DFT results

| crystal | symmetry | case | functional | remark | result |
|---|---|---|---|---|---|
| Ni12Si7Zr2 | P-3 | Zn_Si (6-fold site), site fraction 1/14 | r2SCAN+rVV10 | doubtful: the average over energy may be far from the value at the Fermi level itself, and can even change the other way | near-Fermi-level density of states (DOS, window half-width ≈ 0.4 eV) 0.493 states/eV per atom |
| F8HfSn2 | C2/m | two-dimensional structure, 1 monolayer | rVV10 | - | E_vac − E_CBM 2.01 eV |